Computed values

LAK on r2SCAN geometries predicts that an O atom (bonded to 3 In and 1 Zn; 3.39 Å from the defect) at interstitial H (charge +1; as a hydroxyl; nearest metals In at 2.8 Å, In at 2.8 Å, Ga at 2.8 Å, In at 2.9 Å and Ga at 2.9 Å) in amorphous InGaZnO4 of low density (4.75 g/cm³) (remark: such values missed their lab check; a learned potential made the glass; the sign means little, as η is near 1) has a C_Q(¹⁷O) of 1.62 MHz.